First-principles data

According to r2SCAN meta-GGA, HfTi2Sn in P4/mmm has a mean Bader atomic volume of hafnium of 19.8 Å³, a mean Bader atomic volume of titanium of 14.4 Å³ and a mean Bader atomic volume of tin of 28.3 Å³.